Calculations on an O atom (neighbours Ga at 1.79 Å (which has 4 O), Ga at 1.82 Å (4 O), In at 2.55 Å (4 O); 2.3 Å from the defect) at an O vacancy (charge 0; the missing O was bonded to 2 In and 1 Ga; nearest metals In at 1.0 Å, In at 2.2 Å, Ga at 2.9 Å, Ga at 3.4 Å and Zn at 3.7 Å) in InGaZnO4 quenched into the amorphous state at 270 K ps⁻¹ with r²SCAN with a full core hole (remark: such values missed their lab check; a learned potential made the glass; the structure isn't a minimum in HSE06) yield an O K-edge onset energy relative to that of the same atom in the defect-free cell of -0.98 eV and a shift in the center of gravity of the O K-edge absorption relative to the same atom without the defect of -0.15 eV. Calculations on the gas-phase reaction NbCl5(PMe3) → NbCl5 + PMe3 with r²SCAN-D4//PBE0-D3(BJ) (remark: not checked against measurements) yield a bond dissociation enthalpy at 298 K of 122.0 kJ mol⁻¹. With HSE06, we obtain for S on Zr's site in free-standing monolayer 1T-ZrS2 (remark: the defect holds the carrier little better than the perfect sheet does; the carrier is lower when delocalised; one charge is never the lowest in HSE06 (negative U); such values missed their lab check) a (+1/0) charge transition level above the VBM of -0.22 eV, a donor ionization energy (+1/0) of 2.27 eV and an absolute (+1/0) transition level (vacuum level = 0) of -7.33 eV. Calculations on Y3Tl5 in Cmcm, #63 (r2SCAN structure, axes b < a < c) with r²SCAN with spin–orbit coupling yield an a-axis ρ₀λ figure of merit in the constant-mean-free-path approximation of 24.8 ×10⁻¹⁶ Ω m², a ρ₀λ product along b (constant mean free path approximation) of 28.5 ×10⁻¹⁶ Ω m², a product of bulk resistivity and electron mean free path for current along c, with constant mean free path of 30.5 ×10⁻¹⁶ Ω m² and a ρλ product (constant mean free path, from the direction-averaged conductivity) of 27.7 ×10⁻¹⁶ Ω m².